Within DFT (r2SCAN), the (100) surface of Si2CN4 (Aea2) (top layer N, then Si) is found to have an occupied surface-state energy referenced to the valence band top of 0.26 eV, an offset of the empty surface band minimum below the bulk CBM of 0.34 eV and a directionally averaged tensile surface stress of 1.1 N/m.